compound, case, method, remark, electron collisional ionisation rate coefficient in a Maxwellian plasma with kT_e = 2 eV [m³/s], electron collisional ionisation rate coefficient in a Maxwellian plasma with kT_e = 3 eV [m³/s], electron collisional ionisation rate coefficient in a Maxwellian plasma with kT_e = 5 eV [m³/s], electron collisional ionisation rate coefficient in a Maxwellian plasma with kT_e = 10 eV [m³/s]
gaseous SiMeF, name: fluoro(methyl)silicon, binary-encounter-Bethe (BEB) theory on Hartree-Fock orbitals with an ωB97M-V threshold, not checked against measurements, 2.8e-16, 1.9e-15, 1e-14, 5e-14
gaseous SnMe2(SiH3), name: dimethyl(silyl)tin, binary-encounter-Bethe (BEB) theory on Hartree-Fock orbitals with an ωB97M-V threshold, not checked against measurements, 9.3e-16, 5.4e-15, 2.8e-14, 1.2e-13
gaseous Al(OH)2, name: dihydroxoaluminium, binary-encounter-Bethe (BEB) theory on Hartree-Fock orbitals with an ωB97M-V threshold, not checked against measurements, 3.1e-16, 1.8e-15, 9.6e-15, 4.5e-14
gaseous SiCl2(PMe3), name: dichloro(trimethylphosphine)silicon, binary-encounter-Bethe (BEB) theory on Hartree-Fock orbitals with an ωB97M-V threshold, not checked against measurements, 9.7e-16, 6.1e-15, 3.4e-14, 1.6e-13
gaseous SiH(OEt)3, name: triethoxysilane, binary-encounter-Bethe (BEB) theory on Hartree-Fock orbitals with an ωB97M-V threshold, not checked against measurements, 2.8e-16, 2.8e-15, 2.2e-14, 1.3e-13
gaseous Zn(SiMe3)2, name: bis(trimethylsilyl)zinc, binary-encounter-Bethe (BEB) theory on Hartree-Fock orbitals with an ωB97M-V threshold, not checked against measurements, 1.2e-15, 7.5e-15, 4.2e-14, 2.1e-13
gaseous YCl3(NH3), name: amminetrichloroyttrium, binary-encounter-Bethe (BEB) theory on Hartree-Fock orbitals with an ωB97M-V threshold, not checked against measurements; Hartree-Fock's electronic state may differ from DFT's, 3.1e-16, 3e-15, 2.2e-14, 1.1e-13
gaseous GeClI3, name: chlorotriiodogermane, binary-encounter-Bethe (BEB) theory on Hartree-Fock orbitals with an ωB97M-V threshold, not checked against measurements, 7.8e-16, 6.2e-15, 3.8e-14, 1.7e-13
gaseous Nb(NMe2)2, name: bis(dimethylamido)niobium, binary-encounter-Bethe (BEB) theory on Hartree-Fock orbitals with an ωB97M-V threshold, not checked against measurements; Hartree-Fock's electronic state may differ from DFT's, 1.9e-15, 9e-15, 4e-14, 1.7e-13
gaseous Ru(PH3), name: (phosphine)ruthenium, binary-encounter-Bethe (BEB) theory on Hartree-Fock orbitals with an ωB97M-V threshold, "not checked against measurements; Hartree-Fock's electronic state may differ from DFT's; a species has a lower, rearranged form", 1.4e-15, 6.3e-15, 2.6e-14, 9.5e-14
gaseous Si(OH)(OtBu), name: (tert-butoxo)(hydroxo)silicon, binary-encounter-Bethe (BEB) theory on Hartree-Fock orbitals with an ωB97M-V threshold, not checked against measurements, 3.5e-16, 2.8e-15, 1.9e-14, 1e-13
gaseous AlF3(PMe3), name: trifluoro(trimethylphosphine)aluminium, binary-encounter-Bethe (BEB) theory on Hartree-Fock orbitals with an ωB97M-V threshold, not checked against measurements, 1.2e-16, 1.3e-15, 1.2e-14, 8e-14
gaseous HfFCl2, name: dichlorofluorohafnium, binary-encounter-Bethe (BEB) theory on Hartree-Fock orbitals with an ωB97M-V threshold, not checked against measurements; Hartree-Fock's electronic state may differ from DFT's, 3.2e-16, 2.3e-15, 1.4e-14, 7.4e-14
gaseous GeMe3Et, name: ethyltrimethylgermane, binary-encounter-Bethe (BEB) theory on Hartree-Fock orbitals with an ωB97M-V threshold, not checked against measurements, 3.6e-16, 3.1e-15, 2.2e-14, 1.2e-13
gaseous Al(dmae), name: (2-dimethylaminoethoxo)aluminium, binary-encounter-Bethe (BEB) theory on Hartree-Fock orbitals with an ωB97M-V threshold, not checked against measurements, 1.3e-15, 6.6e-15, 3e-14, 1.3e-13
gaseous GeF2(NH2)2, name: diaminodifluorogermane, binary-encounter-Bethe (BEB) theory on Hartree-Fock orbitals with an ωB97M-V threshold, not checked against measurements, 8.4e-17, 8.6e-16, 7e-15, 4.6e-14
gaseous PO(OH), name: hydroxooxophosphorus, binary-encounter-Bethe (BEB) theory on Hartree-Fock orbitals with an ωB97M-V threshold, not checked against measurements, 6.3e-17, 6.5e-16, 5.2e-15, 3.2e-14
gaseous GaMe2(OMe), name: methoxodimethylgallium, binary-encounter-Bethe (BEB) theory on Hartree-Fock orbitals with an ωB97M-V threshold, not checked against measurements, 2.4e-16, 2.1e-15, 1.5e-14, 8.3e-14
gaseous BCl3(py), name: trichloro(pyridine)boron, binary-encounter-Bethe (BEB) theory on Hartree-Fock orbitals with an ωB97M-V threshold, not checked against measurements, 4.5e-16, 4e-15, 2.8e-14, 1.5e-13
gaseous AlH2(NiPr2), name: (diisopropylamido)dihydridoaluminium, binary-encounter-Bethe (BEB) theory on Hartree-Fock orbitals with an ωB97M-V threshold, not checked against measurements, 5.5e-16, 4.1e-15, 2.7e-14, 1.5e-13
gaseous B(OEt)3, name: triethoxyborane (TEB), binary-encounter-Bethe (BEB) theory on Hartree-Fock orbitals with an ωB97M-V threshold, not checked against measurements, 2.6e-16, 2.6e-15, 2e-14, 1.3e-13
gaseous PH2(CF3), name: (trifluoromethyl)phosphine, binary-encounter-Bethe (BEB) theory on Hartree-Fock orbitals with an ωB97M-V threshold, not checked against measurements, 8.4e-17, 8.2e-16, 6.4e-15, 4e-14
gaseous MoF5(SMe), name: pentafluoro(methanethiolato)molybdenum, binary-encounter-Bethe (BEB) theory on Hartree-Fock orbitals with an ωB97M-V threshold, not checked against measurements; Hartree-Fock's electronic state may differ from DFT's, 1.2e-16, 1.1e-15, 9.1e-15, 6.2e-14
gaseous AuCl(N2), name: chloro(dinitrogen)gold, binary-encounter-Bethe (BEB) theory on Hartree-Fock orbitals with an ωB97M-V threshold, not checked against measurements; Hartree-Fock's electronic state may differ from DFT's, 3e-16, 2.4e-15, 1.5e-14, 7.8e-14
gaseous SnHI3, name: hydridotriiodotin, binary-encounter-Bethe (BEB) theory on Hartree-Fock orbitals with an ωB97M-V threshold, not checked against measurements, 8.8e-16, 6.7e-15, 3.9e-14, 1.7e-13
gaseous AlMe2(iPr), name: isopropyldimethylaluminium, binary-encounter-Bethe (BEB) theory on Hartree-Fock orbitals with an ωB97M-V threshold, not checked against measurements, 4.5e-16, 3.5e-15, 2.3e-14, 1.2e-13
gaseous CHFI2, name: fluorodiiodomethane, binary-encounter-Bethe (BEB) theory on Hartree-Fock orbitals with an ωB97M-V threshold, not checked against measurements, 5.6e-16, 4.1e-15, 2.4e-14, 1.1e-13
gaseous Ni(MeCp)(OH), name: hydroxo(methylcyclopentadienyl)nickel, binary-encounter-Bethe (BEB) theory on Hartree-Fock orbitals with an ωB97M-V threshold, not checked against measurements; its ionization threshold is unsure; Hartree-Fock's electronic state may differ from DFT's, 5.4e-16, 3.6e-15, 2.1e-14, 1.1e-13
gaseous MoCl2(NCMe)2, name: bis(acetonitrile)dichloromolybdenum, binary-encounter-Bethe (BEB) theory on Hartree-Fock orbitals with an ωB97M-V threshold, not checked against measurements; Hartree-Fock's electronic state may differ from DFT's, 1.3e-15, 7.9e-15, 4.2e-14, 1.9e-13
gaseous Fe(dmbd)(CO)2, "name: dicarbonyl(2,3-dimethylbutadiene)iron", binary-encounter-Bethe (BEB) theory on Hartree-Fock orbitals with an ωB97M-V threshold, not checked against measurements; Hartree-Fock's electronic state may differ from DFT's; a ground state's spin is unsure, 8.1e-16, 4.7e-15, 2.6e-14, 1.3e-13
gaseous Ta(OEt)5, name: pentaethoxotantalum, binary-encounter-Bethe (BEB) theory on Hartree-Fock orbitals with an ωB97M-V threshold, not checked against measurements; Hartree-Fock's electronic state may differ from DFT's, 5.1e-16, 4.9e-15, 3.7e-14, 2.2e-13
gaseous Nb(NtBu)(OH)3, name: (tert-butylimido)trihydroxoniobium, binary-encounter-Bethe (BEB) theory on Hartree-Fock orbitals with an ωB97M-V threshold, not checked against measurements; Hartree-Fock's electronic state may differ from DFT's, 4.2e-16, 3.4e-15, 2.3e-14, 1.3e-13